DFT results

We ran rev-vdW-DF2 on interstitial F in the subsurface region of the Si-terminated C49 TiSi$_{2}$(021) surface (axes a < c < b, 1.2 F atoms/nm², most stable site 2.37 to 4.73 Å deep) (remark: this method missed its lab check on pure metals; the real surface would probably be partly covered by its own adatoms; metastable, as a structure with a displaced host atom lies lower) and found that its ΔE$_{abs}$(F) vs. HF(g) − ½ H$_{2}$(g) (< 0 exothermic) is 2.66 eV and its energy relative to adsorbed F is 3.95 eV.